formula, symmetry, method, formation energy from the elements [eV per atom]
monoclinic calcium tellurate, P2/c, r2SCAN, -1.93
La2MgZr, P4/mmm, r2SCAN, 0.06
orthorhombic yttrium chromium nitride (Y2CrN3), Immm, r2SCAN, -1.46
tetragonal Mg-Zr compound MgZr3, I4/mmm, r2SCAN, 0.04